First-principles data

* HgCu<sub>2</sub>SiTe<sub>3</sub>Se (space group Cm): HSE06 hybrid DFT calculated smallest direct band-gap energy E<sub>g</sub>,dir 0.81 eV, calculated band-gap energy (incl. SOC) 0.56 eV